DFT results

crystal  symmetry  functional  net magnetic moment μ [μB/atom]
Cd₂SeCl₂  I4̄m2, tetragonal  r²SCAN+D4  0.00